DFT results

Within r2SCAN, cubic Ni15Ir8B6 (nickel iridium boride) (space group Fm-3m) is found to have a total magnetic moment per atom of 0.35 μB per atom.